Simulation summary

Q: What does r2SCAN+rVV10 give for NF3 adsorbed on amorphous HfO2 with 6.7 OH per nm² (coverage 0.84 per nm², intact) (remark: one small patch, and a learned potential made the glass)?
A: The deformation energy of the surface is 0.01 eV, the deformation energy of the adsorbate is 0.01 eV, the interaction energy of the deformed adsorbate and surface is -0.52 eV, the nonlocal dispersion term of the adsorption energy is -0.26 eV, the zero-point energy change on adsorption is 0.03 eV and the highest harmonic wavenumber of the adsorbate is 1056 cm-1.

Task: estimate the r2SCAN+rVV10 result for SiF₂ adsorbed on Si(100)-(2×1) with one OH and one H per dimer, all OH on the same side of the row (coverage 0.85 per nm², intact) (remark: at best metastable, as a reacted form is lower in r2SCAN+rVV10).
Answer: deformation energy of the surface 0.25 eV, deformation energy of the adsorbate 0.11 eV, interaction energy of the deformed adsorbate and surface -1.39 eV, nonlocal dispersion term of the adsorption energy -0.21 eV, zero-point energy change on adsorption 0.04 eV and highest harmonic wavenumber of the adsorbate 750 cm-1

Q: What does r2SCAN+rVV10 give for HCOOH adsorbate on the clean (0001) surface of cobalt (coverage 1.19 per nm², intact)?
A: The deformation energy of the surface is 0.12 eV, the deformation energy of the adsorbate is 0.09 eV, the interaction energy of the deformed adsorbate and surface is -1.00 eV, the nonlocal dispersion term of the adsorption energy is -0.23 eV, the zero-point energy change on adsorption is 0.01 eV and the highest harmonic wavenumber of the adsorbate is 3086 cm-1.

Q: What does r2SCAN+rVV10 give for SiHCl₃ on beta-Si₃N₄ (0001) having 6.0 OH/nm² plus 6.0 NH/nm² (coverage 0.67 per nm², intact) (remark: the surface is metastable, as it has a lower form)?
A: The deformation energy of the surface is 0.01 eV, the deformation energy of the adsorbate is 0.01 eV, the interaction energy of the deformed adsorbate and surface is -0.49 eV, the nonlocal dispersion term of the adsorption energy is -0.33 eV, the zero-point energy change on adsorption is 0.03 eV and the highest harmonic wavenumber of the adsorbate is 2297 cm-1.

Task: estimate the r2SCAN+rVV10 result for NEt3 adsorbed on amorphous SiO2 with 2.1 OSiMe3 and 2.1 OH per nm² (coverage 0.69 per nm², intact) (remark: one small patch, and a learned potential made the glass; the surface is metastable, as it has a lower form).
Answer: deformation energy of the surface 0.02 eV, deformation energy of the adsorbate 0.00 eV, interaction energy of the deformed adsorbate and surface -0.59 eV and nonlocal dispersion term of the adsorption energy -0.40 eV

Task: estimate the r2SCAN+rVV10 result for BEt3 adsorbed on bare Cu(111) (coverage 1.14 per nm², intact).
Answer: deformation energy of the surface 0.00 eV, deformation energy of the adsorbate 0.01 eV, interaction energy of the deformed adsorbate and surface -0.85 eV and nonlocal dispersion term of the adsorption energy -0.59 eV

Task: estimate the r2SCAN+rVV10 result for Hf(NEtMe)4 adsorbed on hydroxylated bixbyite Y2O3(111), with 3.1 bridging OH per nm² (coverage 0.52 per nm², intact) (remark: at best metastable, as a reacted form is lower in r2SCAN+rVV10; a bond of the surface opens).
Answer: deformation energy of the surface 0.94 eV, deformation energy of the adsorbate 1.81 eV, interaction energy of the deformed adsorbate and surface -4.97 eV and nonlocal dispersion term of the adsorption energy -1.12 eV

Task: estimate the r2SCAN+rVV10 result for NH₃ adsorbed on fluorinated β-Ga₂O₃(010) with 2.9 terminal and 8.7 bridging F per nm² (coverage 0.73 per nm², intact) (remark: the surface is metastable, as it has a lower form; a bond of the surface opens).
Answer: deformation energy of the surface 0.73 eV, deformation energy of the adsorbate 0.03 eV, interaction energy of the deformed adsorbate and surface -2.96 eV, nonlocal dispersion term of the adsorption energy -0.12 eV, zero-point energy change on adsorption 0.16 eV and highest harmonic wavenumber of the adsorbate 3569 cm-1